Computed values

Sr2Ir3O9 (space group I23) was studied in r²SCAN, where its local magnetic moment on Ir equals 0.29 Bohr magnetons.

Cr3Ni (space group No. 65) was studied in r²SCAN, where its mean imaginary dielectric constant ε₂ due to interband transitions at wavelengths of 800 to 2500 nm equals 29.

CuSeF (space group No. 31) was studied in r²SCAN, where its wavelength of the dip in reflectivity equals 540 nm and its reflectance R(λ_dip) equals 45 %.

Within r²SCAN, Sc2Zr2SbAs (space group No. 107) is found to have a Sc 3d partial density of states at the Fermi level per eV per Sc atom of 1.31, a Zr 4d partial density of states at the Fermi level per eV per Zr atom of 1.07, a Sb 5s partial density of states at the Fermi level per eV per Sb atom of 0.013, a Sb 5p partial density of states at the Fermi level per eV per Sb atom of 0.086, an As 4s partial density of states at the Fermi level per eV per As atom of 0.013 and an As 4p partial density of states at the Fermi level per eV per As atom of 0.096.

Ba10Sb4O3 (space group No. 139) was studied in HSE06, where its calculated electronic band gap E_g with SOC included equals 0.00 eV.

Within r²SCAN, VNi9Si2 (space group No. 123) is found to have an ε″ (interband, 3 eV) of 13 and an ε″ (interband, 5 eV) of 7.4.

Within r²SCAN, Zr4Bi2Sb (space group No. 122) is found to have an electronic DOS at the Fermi energy of 0.63 per eV per atom.

Within r²SCAN, Cs4Pa3Si4O17 (space group C2/m) is found to have a Bader partial charge averaged over Cs sites of 0.89 e, a Bader partial charge averaged over Pa sites of 2.96 e, a Bader partial charge averaged over Si sites of 3.32 e and a Bader partial charge averaged over O sites of -1.51 e.